HSE06 run on trigonal HfTi2Cu3 intermetallic [P-3m1, #164] finished: density of electronic states g(E) within roughly 0.2 eV on either side of the Fermi level = 0.412 states/eV per atom, electron spin polarization in an energy window around EF = -12.70 %, largest atomic spin magnetic moment = 1.029 μB
PBEsol run on trigonal In4P3Sb [P3m1, #156] finished: V/N = 27.5 Å^3/atom
r2SCAN run on cubic MnRh intermetallic [Pm-3m, #221], (110) biaxial strain, ε∥ = +2.4%, ε⊥ = 0 finished: mean NN distance = 2.638 angstrom, minimum distance from Mn to its nearest neighbors = 2.638 angstrom, longest Mn–neighbour distance in the first coordination sphere = 2.680 angstrom
r2SCAN run on MgHg3Se2Te2 [Cmm2] finished: enthalpy of formation = -0.46 eV/atom
HSE06 run on monoclinic Sr3Al2As3P [C2, #5], +1.2% uniaxial strain parallel to [100] finished: V/N = 26.6 Å^3/atom
r²SCAN+D3(BJ) run on trigonal Te4As3PI4 [P3m1, #156], +1.6% uniaxial strain parallel to [1-100] finished: theoretical band gap = 1.06 eV
PBEsol run on triclinic AgBi3S6 (silver bismuth sulfide) [P-1, #2], -1.6% uniaxial strain parallel to [010] finished: wavenumber of the lowest-lying optical phonon at the Brillouin zone centre (negative if imaginary) = 30.90 cm^-1
r2SCAN run on monoclinic Y6Zn4AlGa intermetallic [C2/m, #12] (remark: without LO-TO splitting) finished: maximum zone-center phonon frequency (no LO-TO splitting) = 250 cm^-1